crystal & symmetry & method & result \\
\hline
thallium antimony telluride (TlSbTe$_{2}$) & R-3m & r2SCAN+rVV10 & number of electrons in occupied 6s states per Tl atom 1.9; normalized first moment of the occupied Tl 6s projected density of states about the VBM -5.40 eV; number of electrons in occupied 6p states per Tl atom 1.2; number of electrons in occupied 5s states per Sb atom 1.9; normalized first moment of the occupied Sb 5s projected density of states about the VBM -9.02 eV; number of electrons in occupied 5p states per Sb atom 2.7 \\
FeAl$_{2}$(PO$_{4}$)$_{3}$ & P1 & r2SCAN+U & number of electrons in occupied 3d states per Fe atom 5.7; normalized first moment of the occupied Fe 3d projected density of states about the VBM -5.03 eV; number of electrons in occupied 3p states per Al atom 0.7; normalized first moment of the occupied Al 3p projected density of states about the VBM -4.47 eV; number of electrons in occupied 3p states per P atom 1.0; normalized first moment of the occupied P 3p projected density of states about the VBM -5.11 eV \\
Y$_{4}$RhSe$_{2}$S & P2/m & r²SCAN & number of electrons in occupied 4d states per Y atom 2.0; E$_{F}$-referenced center of mass of the occupied Y 4d partial DOS -3.13 eV; number of electrons in occupied 4d states per Rh atom 8.4; E$_{F}$-referenced center of mass of the occupied Rh 4d partial DOS -2.60 eV; number of electrons in occupied 4p states per Se atom 4.7; E$_{F}$-referenced center of mass of the occupied Se 4p partial DOS -4.58 eV \\
C$_{22}$H$_{12}$Cl$_{2}$N$_{2}$O & P-1 & r2SCAN+rVV10 & number of electrons in occupied 2p states per N atom 3.2; normalized first moment of the occupied N 2p projected density of states about the VBM -4.57 eV; number of electrons in occupied 3p states per Cl atom 5.1; normalized first moment of the occupied Cl 3p projected density of states about the VBM -3.65 eV \\
LaNiCuGaSn & P4/nmm & r²SCAN & number of electrons in occupied 5s states per Sn atom 1.4; E$_{F}$-referenced center of mass of the occupied Sn 5s partial DOS -7.59 eV; number of electrons in occupied 5p states per Sn atom 3.1; E$_{F}$-referenced center of mass of the occupied Sn 5p partial DOS -2.53 eV \\
AcMg$_{4}$In$_{2}$ & R-3m & r²SCAN & number of electrons in occupied 6d states per Ac atom 2.4; E$_{F}$-referenced center of mass of the occupied Ac 6d partial DOS -1.91 eV; number of electrons in occupied 5f states per Ac atom 0.3; E$_{F}$-referenced center of mass of the occupied Ac 5f partial DOS -2.25 eV; number of electrons in occupied 5s states per In atom 1.4; E$_{F}$-referenced center of mass of the occupied In 5s partial DOS -5.81 eV \\
LaZrCu2 & P4/mmm & r²SCAN & number of electrons in occupied 3d states per Cu atom 9.6; E$_{F}$-referenced center of mass of the occupied Cu 3d partial DOS -3.27 eV \\
GdTl$_{3}$ & Pm-3m & r²SCAN & number of electrons in occupied 5d states per Gd atom 2.2; E$_{F}$-referenced center of mass of the occupied Gd 5d partial DOS -2.16 eV; number of electrons in occupied 4f states per Gd atom 7.0; E$_{F}$-referenced center of mass of the occupied Gd 4f partial DOS -5.93 eV; number of electrons in occupied 6s states per Tl atom 1.4; E$_{F}$-referenced center of mass of the occupied Tl 6s partial DOS -6.29 eV \\